First-principles data

Formula & System & Functional & Remark & Shortest bond from adsorbate N to surface Ta [Å] & Shortest bond from adsorbate Al to surface N [Å] & Largest change in Al-N bond length on adsorption [Å] & Largest change in C-N bond length on adsorption [Å] \\
\hline
Al(NMe2)3 adsorbed on bare cubic TaN(100), distorted & coverage 0.65 per nm², intact & r2SCAN+rVV10 & the thin slab distorts; the surface is metastable, as it has a lower form & 2.30 & 1.85 & 0.154 & 0.032 \\